RbRe3As2 in C2/m
functional: DFT (r2SCAN)
remark: with spin-orbit coupling
energy above the lowest-energy combination of other phases: 47 meV per atom

Bi17Sc6SbO36 in P1
functional: r²SCANh
remark: with spin-orbit coupling
energy above the lowest-energy combination of other phases: 87 meV per atom